According to AM05, TiInO3 (R3c, No. 161) (remark: doubtful: it includes the strain energy of another functional's geometry) has an enthalpy of mixing ΔH_mix from the R-3c end members In2O3 and Ti2O3 of 89.21 meV atom⁻¹.